Calculated properties

r2SCAN-D4//ωB97X-D3(BJ) gives the gas-phase dissociative ionization e⁻ + Nb(O)HEt2 → NbHEt2 + O⁺ + 2 e⁻ (remark: not checked against measurements) a minimum energy thermochemically required for the reaction at 0 K of 21.48 eV.

HSE06 on r2SCAN geometries predicts that an O atom (bonded to 2 In and 1 Zn; 3.61 Å from the defect) at an O vacancy (charge +2; the missing O was bonded to 1 In, 2 Ga and 1 Zn; nearest metals In at 2.3 Å, Ga at 2.3 Å, Ga at 2.4 Å, Zn at 2.9 Å and Ga at 3.0 Å) in amorphous In-Ga-Zn oxide (In:Ga:Zn = 3:2:1) (remark: such values missed their lab check; a learned potential made the glass) has an electric quadrupole coupling constant C_Q of the O-17 nucleus of 3.84 MHz.

LAK on r2SCAN geometries predicts that a Zn atom (bonded to 4 O at 1.93 to 1.99 Å) (the lower in coupling of 2 such) in a-GaZnO (Ga:Zn = 1:5) (no defects, quench #4) (remark: such values missed their lab check; a learned potential made the glass) has an electric quadrupole interaction constant C_Q(⁶⁷Zn) of 14.4 MHz.

optB88-vdW on rev-vdW-DF2 geometries predicts that an ordered monolayer of the thiol C6H6S (R-SH → RS* + ½ H2, R = phenyl) on adsorbate-free Cu(110) surface (packing density 3.19 molecules/nm², 2 per supercell) (remark: not checked against measurements; without the metal adatoms that real thiolates bind; a thicker slab binds a little more weakly; a ring has leant over, and binds through its carbons) has a reaction energy per molecule relative to the uncoated surface and gas-phase molecules (negative = favorable) of -2.00 eV.